Computed values

Formula  Space group  Functional  Result
Sn₂PbSi₅  Pm  PET-OMat-S (machine-learned potential)  V/N 26.2 Å³ per atom
SnCN2  R-3m  r2SCAN  D_calc 4.064 g/cc; mean nearest-neighbour distance 1.568 Å; length of lattice vector a 3.857 Å; unit cell dimension c 15.11 Å; average distance from the Sn site to its 6 nearest neighbors 2.570 Å